Relaxed structures from a DFT study of a free-standing 1.09 nm diameter [110] nanowire of Ru2Al3 (I4/mmm); 30 atoms per repeat

They can include metastable forms, forms that only their symmetry keeps from distorting, and reference structures, such as a clean host or a free molecule. Many lattices were held, and may come from another functional.

A wire (18 Al and 12 Ru atoms), relaxed in PBEsol:
30
Lattice="4.3502 0 0 0 22.3 0 0 -11.15 19.3124" pbc="T F F"
Al 0 5.15 5.665
Al 2.175 7.32 5.713
Al 2.175 2.809 5.844
Al 0 9.435 5.789
Ru 0 3.088 6.939
Ru 2.175 5.148 6.865
Ru 0 7.252 6.912
Ru 2.175 9.341 7.017
Al 0 1.063 8.229
Al 2.175 7.198 8.448
Al 0 9.42 8.416
Al 2.175 3.047 8.476
Al 0 5.171 8.45
Ru 2.175 0.85 9.661
Ru 0 7.312 9.933
Ru 2.175 9.409 9.867
Ru 0 3.003 9.98
Ru 2.175 5.076 9.971
Al 0 0.711 10.866
Al 0 9.731 10.972
Al 0 5.205 11.222
Al 2.175 7.24 11.161
Al 2.175 2.681 11.309
Al 2.175 9.426 12.517
Al 2.175 5.063 12.672
Al 0 7.52 12.68
Al 0 3.019 12.77
Ru 0 5.273 13.746
Ru 2.175 2.998 13.833
Ru 2.175 7.292 13.762

A wire (18 Al and 12 Ru atoms, net moment 0.3 μB), relaxed in r2SCAN:
30
Lattice="4.3502 0 0 0 22.3 0 0 -11.15 19.3124" pbc="T F F"
Al 0 5.138 5.676
Al 2.175 7.327 5.718
Al 2.175 2.814 5.835
Al 0 9.43 5.776
Ru 0 3.066 6.931
Ru 2.175 5.151 6.865
Ru 0 7.255 6.904
Ru 2.175 9.366 6.996
Al 0 1.052 8.23
Al 0 5.159 8.447
Al 2.175 7.22 8.444
Al 0 9.414 8.412
Al 2.175 3.048 8.481
Ru 2.175 0.833 9.657
Ru 0 7.316 9.934
Ru 2.175 9.437 9.88
Ru 0 2.99 9.984
Ru 2.175 5.089 9.973
Al 0 0.702 10.857
Al 0 9.717 10.982
Al 0 5.209 11.219
Al 2.175 7.244 11.161
Al 2.175 2.674 11.308
Al 2.175 9.417 12.517
Al 2.175 5.06 12.679
Al 0 7.514 12.677
Al 0 3.039 12.757
Ru 2.175 2.986 13.842
Ru 0 5.279 13.759
Ru 2.175 7.304 13.783
